Computed values

We ran r²SCAN on MgPtSn2 [Cmcm, orthorhombic] and found that its magnetic moment is 0.0 Bohr magnetons per atom.
We ran r2SCAN+rVV10 on hexagonal K3Bi [P63/mmc, hexagonal] and found that its magnetic moment is 0.0 Bohr magnetons per atom.
When CsLiCrO4 [F-43m, cubic] is calculated with r²SCAN, the magnetic moment is 0.0 Bohr magnetons per atom.
We ran r²SCAN on Ca4GaSi3 [Pmm2, orthorhombic] and found that its magnetic moment is 0.0 Bohr magnetons per atom.
When NdP3O9 [C2221, orthorhombic] is calculated with r2SCAN+rVV10 (remark: 4f moments left out), the magnetic moment is 0.0 Bohr magnetons per atom.
We ran r2SCAN+rVV10 on Cu3In3O8 [P21/c, monoclinic] and found that its magnetic moment is 0.0 Bohr magnetons per atom.
When K3BaNb4O12 [Im-3m, cubic] is calculated with r2SCAN+rVV10, the magnetic moment is 0.0 Bohr magnetons per atom.
When Pd6SnBi2 [I4mm, tetragonal] is calculated with r2SCAN+rVV10, the magnetic moment is 0.0 Bohr magnetons per atom.
When MnFeP2 [Pmc21, orthorhombic] is calculated with r2SCAN+rVV10, the magnetic moment is 0.0 Bohr magnetons per atom.
When CsCdAsO4 [P21/m, monoclinic] is calculated with r²SCAN, the magnetic moment is 0.0 Bohr magnetons per atom.
We ran r²SCAN on stannite-type Cu2HgSiTe4 and found that its magnetic moment is 0.0 Bohr magnetons per atom.
We ran r²SCAN on Zr9Pt11 [I4/m, tetragonal] and found that its magnetic moment is 0.0 Bohr magnetons per atom.
We ran r²SCAN on Sc5Mo2C7 [Cmmm, orthorhombic] and found that its magnetic moment is 0.0 Bohr magnetons per atom.
When Nb2Te2Se [C2/m, monoclinic] is calculated with r²SCAN, the magnetic moment is 0.0 Bohr magnetons per atom.
When Bi [C2/m] is calculated with r2SCAN+rVV10, the magnetic moment is 0.0 Bohr magnetons per atom.
When NiRhGe4 [P4/mmm] is calculated with r²SCAN, the magnetic moment is 0.0 Bohr magnetons per atom.
We ran r²SCAN on CaHfGeO5 [C2/c] and found that its magnetic moment is 0.0 Bohr magnetons per atom.
We ran r2SCAN+rVV10 on Ba5Cd2Sb4O2 [C2/m, monoclinic] and found that its magnetic moment is 0.0 Bohr magnetons per atom.
When TmTa2B6 [P6/mmm, hexagonal] is calculated with r²SCAN (remark: 4f moments left out), the magnetic moment is 0.0 Bohr magnetons per atom.
When YAlSe3 [Pm, monoclinic] is calculated with HSE, the magnetic moment is 0.0 Bohr magnetons per atom.
When LiNb7O12 [P21/c, monoclinic] is calculated with r2SCANh, the magnetic moment is 0.0 Bohr magnetons per atom.
When Nb2Se2S [P21/m] is calculated with r²SCAN, the magnetic moment is 0.0 Bohr magnetons per atom.
We ran HSE06+D3 on TaI4 [C2/m] and found that its magnetic moment is 0.0 Bohr magnetons per atom.
When Rh3Pd2 [R-3m, rhombohedral] is calculated with r2SCAN+rVV10, the magnetic moment is 0.0 Bohr magnetons per atom.
We ran GGA-PBEsol on ZrAuGa [P-6m2, hexagonal] and found that its magnetic moment is 0.0 Bohr magnetons per atom.
We ran HSE06+D3 on Bi4O4Se3 [Cm, monoclinic] and found that its magnetic moment is 0.0 Bohr magnetons per atom.
We ran r2SCAN+U on CaMn4O8 [P-1, triclinic] and found that its magnetic moment is 0.0 Bohr magnetons per atom.
When RhPd3Bi8 [P2/m, monoclinic] is calculated with r2SCAN+rVV10, the magnetic moment is 0.0 Bohr magnetons per atom.
We ran rev-vdW-DF2 on wurtzite-derived Zn2PN3 and found that its magnetic moment is 0.0 Bohr magnetons per atom.
When MgAl2Ge2 [P-3m1, trigonal] is calculated with optB86b-vdW, the magnetic moment is 0.0 Bohr magnetons per atom.
We ran GGA-PBEsol on Tc2Al [I4/mmm, tetragonal] and found that its magnetic moment is 0.0 Bohr magnetons per atom.
We ran r²SCAN on Tm6Ni2Ge [Immm, orthorhombic] (remark: 4f moments left out; the magnetic order is undecided) and found that its magnetic moment is 0.0 Bohr magnetons per atom.